Calculated properties

1. CH3O(ads) on (CH3)3CN-precovered Mo(110) with a (CH3)3CN areal density of 2.9 × 10^14 cm⁻², cell cross-section 1.75 nm^2: optB88-vdW//rev-vdW-DF2 (remark: the same calculation in rev-vdW-DF2 missed its lab check on clean surfaces) reaction energy to form it from the gases CH4, H2O and H2 -0.32 eV